Q: What does a mean-field microkinetic model on optB88-vdW//rev-vdW-DF2 (worse than guessing on published processes) give for Mo thermal ALD on Mo(110) with Mo(C$_6$H$_6$)$_2$ as the precursor and H$_2$O as the co-reactant (doses: 10 Pa for 2 s then 100 Pa for 10 s, with 5 s purges) (remark: this model missed its lab check; the model has no sink for the precursor's carbon, so any that stays limits growth; saturation is unsure, as dense layers rebuild the surface; no growth of Mo, with solid MoO2 favoured; that may be false, as this functional puts deposition too far uphill)?
A: The net Mo growth per cycle (200 °C) is 0.00 atoms/nm².